Within r2SCAN with half a core hole, an O atom (neighbours Ga at 1.80 Å (which has 4 O), Zn at 1.87 Å (4 O), In at 2.20 Å (6 O); 3.53 Å from the defect) at an O vacancy (charge 0; the missing O was bonded to 1 Ga and 2 Zn; nearest metals Zn at 1.8 Å, Zn at 2.4 Å, Ga at 3.5 Å, Zn at 3.6 Å and Zn at 3.6 Å) in amorphous-phase InGaZnO$_4$ (broadened by 1 eV, energy scale aligned to the experimental peak of ZnO) (remark: such values missed their lab check; a learned potential made the glass; it may ionize in a larger cell; includes a lasting rearrangement of the glass) is found to have a rising-edge energy at 0.25 Mb in the O K-edge absorption spectrum of 531.91 eV, a normalized first moment of the O K-edge XAS spectrum over 528–548 eV of 538.98 eV, a photon energy of the 1st of 2 absorption maxima at the oxygen K edge of 535.6 eV and an O K-edge absorption peak energy (2nd of 2 peaks) of 538.7 eV.

Within r2SCAN with a full core hole, an O atom (neighbours Ga at 1.87 Å (which has 4 O), In at 2.04 Å (4 O), In at 2.20 Å (4 O); 2.53 Å from the defect) at an O vacancy (charge 0; the missing O was bonded to 3 In; nearest metals In at 1.8 Å, In at 2.0 Å, In at 2.0 Å, Ga at 3.2 Å and In at 3.6 Å) in amorphous In-Ga oxide (In:Ga = 1:1) (1 eV broadening, energy scale calibrated to ZnO's measured peak) (remark: such values missed their lab check; a learned potential made the glass) is found to have a rising-edge energy at 0.25 Mb in the O K-edge absorption spectrum of 531.23 eV, a normalized first moment of the O K-edge XAS spectrum over 528–548 eV of 538.64 eV, a photon energy of the 1st of 3 absorption maxima at the oxygen K edge of 533.1 eV, an O K-edge absorption peak energy (2nd of 3 peaks) of 536.2 eV and an energy of the 3rd of 3 absorption maxima at the oxygen K edge of 542.4 eV.

Within LAK with a full core hole on r2SCAN geometries, an O atom (neighbours Ga at 1.80 Å (which has 4 O), Zn at 1.97 Å (4 O), In at 2.13 Å (6 O)) in amorphous indium gallium zinc oxide with an atomic ratio of In:Ga:Zn = 4:1:1 (quenched, defect-free, sample ID 1, 1 eV broadening applied, energy calibrant: measured ZnO peak) (remark: such values missed their lab check; a learned potential made the glass) is found to have a rising-edge energy at 0.25 Mb in the O K-edge absorption spectrum of 532.24 eV, a normalized first moment of the O K-edge XAS spectrum over 528–548 eV of 538.22 eV, a photon energy of the 1st of 2 absorption maxima at the oxygen K edge of 535.9 eV and an O K-edge absorption peak energy (2nd of 2 peaks) of 538.4 eV.

Within r2SCAN with a full core hole, an O atom (neighbours Zn at 2.02 Å (which has 4 O), In at 2.06 Å (6 O), Zn at 2.07 Å (4 O), In at 2.14 Å (5 O)) in amorphous In-Ga-Zn oxide (In:Ga:Zn = 4:2:3) (defect-free, quenched sample 3, rearranged to a lower form, 1 eV broadening, energy scale calibrated to ZnO's measured peak) (remark: such values missed their lab check; a learned potential made the glass) is found to have a rising-edge energy at 0.25 Mb in the O K-edge absorption spectrum of 531.39 eV, a normalized first moment of the O K-edge XAS spectrum over 528–548 eV of 538.53 eV, a photon energy of the 1st of 4 absorption maxima at the oxygen K edge of 532.3 eV, an O K-edge absorption peak energy (2nd of 4 peaks) of 535.4 eV, an energy of the 3rd of 4 absorption maxima at the oxygen K edge of 538.9 eV and a photon energy of the 4th of 4 absorption maxima at the oxygen K edge of 543.5 eV.